Computed values

| compound | space group | functional | lowest optical phonon at the zone centre (negative if imaginary) [cm⁻¹] |
|---|---|---|---|
| Fe2Au6Ag | C2/m | EAM (force field) | 53.55 |
| Ca2Ni4AgP3 | P-4m2 | PBEsol | 61.26 |
| Ni3RhPt4 | I4/mmm | SevenNet-l3i5 (machine-learned potential) | 55.10 |
| Hf5Au3 | P4/mmm | PET-OMat-S (machine-learned potential) | 40.31 |